AlN (aluminum nitride), Ir replacing Al (Ir_Al), charge +1, spin 1/2, about C1 symmetry, nucleus: N with 3 Al at 1.89 to 1.92 Å and 1 Ir at 1.98 Å, 1.98 Å from the atom with the most spin by r2SCAN on HSE06 geometries (remark: in a test radical the isotropic part was over 25% off the all-electron value) => ¹⁴N isotropic hyperfine coupling constant 4.49 MHz, axial part b of the ¹⁴N hyperfine interaction (A∥ = a_iso + 2b) 4.57 MHz
second transition state in the aqueous cleavage of the Si-O bond of Si-OH at a corner of the cage Si4O6, whose other corners bear H (a cluster model of SiO2) by HF2⁻, 3 further explicit waters, etchant at 1 mol/L, associative path; at this point: Si-F forms and 3 H transfers by B3LYP-D4/C-PCM => Si–O_LG distance (LG: leaving group) 1.725 Å, imaginary-mode frequency νi (magnitude) 165 cm⁻¹, length of the forming Si–F bond 2.188 Å, angle between the forming bond and the leaving-group bond 85 degrees
OsSi (osmium silicide) (Pm3̄m, no. 221), unsupported 1.25-nm-thick nanosheet with (110) faces, made, 6 atomic layers thick, [001] transport at 300 K, states projected onto atom-centered spheres by r²SCAN => fraction of the ballistic conductance carried by layer 1 from the top (Os/Si) 26.6 %, fraction of the ballistic conductance carried by layer 2 from the top (Os/Si) 12.1 %, fraction of the ballistic conductance carried by layer 3 from the top (Os/Si) 11.3 %
otherwise H-terminated diamond (110) surface, reaction C2H4(g) → C2H4* (addition to dangling bonds; one C atom bonds to each site) at two top atoms that face each other across a trough (bare C and bare C), slab model with a 1.07 nm² lateral cell by rev-vdW-DF2//r2SCAN+rVV10 (remark: not checked against measurements) => E_ads before reaction (negative = bound) -0.14 eV, E_rxn (product vs. separated reactants) -3.62 eV
MgO (magnesium oxide), B–Li complex (B_Mg–Li_Mg), charge 0, Cs symmetry, local vibrational mode: the 2nd highest of 4 by PBEsol at r2SCAN's lattice (remark: its lab check passed, but had no case like this) => harmonic vibrational wavenumber 1083 cm⁻¹
amorphous indium gallium oxide with an atomic In:Ga ratio of 3:1, O atom (neighbours Ga at 1.86 Å (which has 4 O), In at 2.07 Å (6 O), In at 2.09 Å (6 O); 2.92 Å from the defect) at an O vacancy (charge +2; the missing O was bonded to 4 In; nearest metals In at 2.5 Å, In at 2.6 Å, In at 2.7 Å, In at 2.8 Å and Ga at 2.9 Å) by HSE06 on r2SCAN geometries (remark: such values missed their lab check; a learned potential made the glass) => ¹⁷O C_Q 4.87 MHz, ηQ 0.30
a shorted capacitor of polar (Pca21) HfO2 (001) between Ti-ended TiN(111) electrodes, 8 cation planes thick, rock-salt TiN strained to fit the film, abrupt single-domain model, polarization counted from cubic fluorite, with 1/2 F added for each outermost cation at its top interface, polarized toward the top interface, planes counted from the interface that the polarization points away from by r2SCAN+rVV10 (remark: not checked against measurements) => average cation Bader charge in cation layer 7 2.64 e, average cation Bader charge in cation layer 8 2.08 e
aqueous-phase reaction in which HO₂⁻ oxidizes the Ge-Ge bond of the germanium model cluster Ge(GeH₃)(OH)F-GeH₃, with 3 extra water molecules treated explicitly, 1 mol L⁻¹ etchant, oxidation via a multistep mechanism by LC-ωPBE-D3(BJ)/SMD//B3LYP-D4 (remark: this method missed its lab check) => G(reactant complex) − G(separated reactants) at 25 °C -1.1 kJ mol⁻¹, ΔG of TS1 for Ge-O bond formation at 25 °C with respect to the separate reactants 20.5 kJ mol⁻¹, ΔG(separated reactants → intermediate adduct) at 25 °C -9.1 kJ mol⁻¹, G(TS2) − G(separated reactants) at 25 °C (TS2: Ge–O formation, Ge–Ge and O–O cleavage) 86.2 kJ mol⁻¹, ΔG(separated reactants → product complex) at 25 °C -390.6 kJ mol⁻¹
amorphous In-Ga-Zn oxide (In:Ga:Zn = 3:1:1), In atom (bonded to 6 O; to 5 O without the defect; 3.85 Å from the defect) at interstitial H (charge +1; as a hydroxyl; nearest metals In at 2.3 Å, In at 2.6 Å, In at 2.7 Å, In at 2.9 Å and In at 3.3 Å) by LAK on r2SCAN geometries (remark: such values missed their lab check, which had only other elements; a learned potential made the glass; includes a lasting rearrangement of the glass) => C_Q(¹¹⁵In) -194 MHz
Ga₂O₃ in the amorphous phase, O atom (bonded to 3 Ga; 2.55 Å from the defect) at an O vacancy (charge +2; the missing O was bonded to 4 Ga; nearest metals Ga at 2.1 Å, Ga at 2.1 Å, Ga at 2.3 Å, Ga at 2.4 Å and Ga at 3.1 Å) by r²SCAN (remark: such values missed their lab check; a learned potential made the glass) => ¹⁷O C_Q 5.35 MHz, ηQ 0.63
gaseous Mg(NMe2)(OH), name: (dimethylamido)(hydroxo)magnesium by G0W0@ωB97X-D3(BJ)//ωB97X-D3(BJ) (remark: not checked against measurements) => binding energy of occupied level 2, counted from the highest, with levels of like energy grouped 10.9 eV, binding energy of occupied level 3, counted from the highest, with levels of like energy grouped 11.0 eV, binding energy of occupied level 4, counted from the highest, with levels of like energy grouped 12.7 eV, binding energy of occupied level 5, counted from the highest, with levels of like energy grouped 13.4 eV, binding energy of occupied level 6, counted from the highest, with levels of like energy grouped 14.6 eV, binding energy of occupied level 7, counted from the highest, with levels of like energy grouped 15.0 eV
the aqueous cleavage of the Cd-Te bond of Cd(OH)(H2O)2-TeH (a cluster model of CdTe) by H3PO4, 3 further explicit waters, etchant at 1 mol/L, a path on which the metal first binds the new group by B3LYP-D4/C-PCM (remark: this method missed its lab check; the metal has fewer neighbors than in many solids, so may react far more easily than its film; the metal may hold too few waters; ωB97M-V's barriers on metals are below measured ones) => Gibbs free energy increase at 25 °C between the two points that define the ωB97M-V barrier 75.1 kJ mol⁻¹
C₂H₅ adsorbed on the (111) surface of iridium precovered with 1.9 hfac per nm², 1.61 nm² cell, hfac: hexafluoroacetylacetonate by r2SCAN+rVV10//rev-vdW-DF2 (remark: the same calculation in rev-vdW-DF2 missed its lab check on clean surfaces) => formation energy relative to CH₄(g) and H₂(g) 0.78 eV
hexagonal La2O3 (P-3m1), Ge on La's site next to a vacancy of O, charge -1, on the O site with 4 La at 2.37 to 2.45 Å by r²SCAN (remark: such values missed their lab check) => initial-state O 1s core-level binding energy shift relative to the pristine crystal for an atom 2.5 Å from the defect center 0.54 eV, initial-state O 1s core-level binding energy shift relative to the pristine crystal for an atom 2.8 Å from the defect center 0.40 eV, initial-state O 1s core-level binding energy shift relative to the pristine crystal for an atom 3.1 Å from the defect center -0.34 eV, mean initial-state O 1s binding energy shift of 2 atoms at 3.4 Å from the defect centre, relative to the pristine crystal 0.03 eV, O 1s binding energy shift from the defect-free crystal in the initial-state approximation, for one atom 3.5 Å from the defect centre (lower value of 2 site types at this distance) -0.47 eV, initial-state ΔEB(O 1s) w.r.t. perfect crystal (one atom at r = 3.5 Å from defect center, higher-valued of 2 site types at this r) -0.38 eV
(001) facet of SnF₄, reaction Sn(OCH3)2* + 2 F* → Sn vacancy + SnF2(OCH3)2(g) at a top Sn atom (originally bonded to 6 F), periodic surface cell, 1.65 nm² in area by r2SCAN+rVV10 (remark: not checked against measurements) => desorption energy of the etching product 4.82 eV
a-InGaZnO (In:Ga:Zn = 2:3:1), O atom (bonded to 3 Ga at 1.81 to 2.11 Å), no defects, quench #7 by LAK on r2SCAN geometries (remark: such values missed their lab check; a learned potential made the glass) => ¹⁷O C_Q 5.03 MHz